Computed values

## calcium beryllium fluoride (CaBeF₄) (I4₁/amd, tetragonal)
r2SCAN+rVV10 results
remark: without LO-TO splitting
highest phonon wavenumber at q = 0 (without LO–TO splitting): 858 cm⁻¹

## Pb₂SiSe₄ (Pnma, orthorhombic)
r2SCAN+rVV10 results
remark: without LO-TO splitting
highest phonon wavenumber at q = 0 (without LO–TO splitting): 453 cm⁻¹